Crystal, Space group, Method, Result
Yb3Ge5, #189, r2SCAN meta-GGA, ρλ along the worst axis 24.9 ×10⁻¹⁶ Ω m²
TlBa7B6O18, #148, r2SCAN meta-GGA, ρλ along the worst axis 290 ×10⁻¹⁶ Ω m²; spin polarization P of the electric current -100 %
Cu4Y3B4C3, #139, r2SCAN meta-GGA, ρλ along the worst axis 39.1 ×10⁻¹⁶ Ω m²
IrYB, #187, r2SCAN meta-GGA, ρλ along the worst axis 11.8 ×10⁻¹⁶ Ω m²
IrFe3Ti2, #194, r2SCAN meta-GGA, ρλ along the worst axis 22.4 ×10⁻¹⁶ Ω m²; spin polarization P of the electric current 23 %
Th2Zn17-type Co17Y2, -, r2SCAN meta-GGA, ρλ along the worst axis 16.2 ×10⁻¹⁶ Ω m²; spin polarization P of the electric current 82 %
Ta2Cr3Cu, P63/mmc, r2SCAN meta-GGA, ρλ along the worst axis 11.5 ×10⁻¹⁶ Ω m²; spin polarization P of the electric current 3 %
IrRh2RuLa6, #146, r2SCAN meta-GGA, ρλ along the worst axis 32.3 ×10⁻¹⁶ Ω m²
Al4PdRhSr2, #38, r2SCAN meta-GGA, ρλ along the worst axis 24.5 ×10⁻¹⁶ Ω m²
VPdTe2, #53, r2SCAN+rVV10, ρλ along the worst axis 112 ×10⁻¹⁶ Ω m²
Ga8Zn3Ag2, #65, r2SCAN meta-GGA, ρλ along the worst axis 13.3 ×10⁻¹⁶ Ω m²
InCuZr, #189, r2SCAN meta-GGA, ρλ along the worst axis 55.7 ×10⁻¹⁶ Ω m²
AlPt6Ta, #123, r2SCAN meta-GGA, ρλ along the worst axis 57.0 ×10⁻¹⁶ Ω m²
ZnIr2LaCa, #44, r2SCAN meta-GGA, ρλ along the worst axis 27.9 ×10⁻¹⁶ Ω m²
Ta6CaC3S6, #12, r2SCAN meta-GGA, ρλ along the worst axis 833 ×10⁻¹⁶ Ω m²
Zr2Mg3Sc2, #65, r2SCAN meta-GGA, ρλ along the worst axis 31.3 ×10⁻¹⁶ Ω m²
Pt3Ag2O8, #12, r2SCAN meta-GGA, ρλ along the worst axis 255 ×10⁻¹⁶ Ω m²; spin polarization P of the electric current -95 %
Co4V3B7, #63, r2SCAN meta-GGA, ρλ along the worst axis 38.8 ×10⁻¹⁶ Ω m²; spin polarization P of the electric current 26 %
Al3Au6Sr2, #167, r2SCAN meta-GGA, ρλ along the worst axis 28.0 ×10⁻¹⁶ Ω m²
Ga3PtSc2, #69, r2SCAN meta-GGA, ρλ along the worst axis 33.9 ×10⁻¹⁶ Ω m²
InAu2Sc3, #164, r2SCAN meta-GGA, ρλ along the worst axis 29.5 ×10⁻¹⁶ Ω m²
Sc3Pd2Si3, Cmcm, r2SCAN meta-GGA, ρλ along the worst axis 69.9 ×10⁻¹⁶ Ω m²
Pt4Pd5Sc4, #87, r2SCAN meta-GGA, ρλ along the worst axis 21.4 ×10⁻¹⁶ Ω m²
Yb2ScSbO6, P21/c, r2SCAN meta-GGA, ρλ along the worst axis 248 ×10⁻¹⁶ Ω m²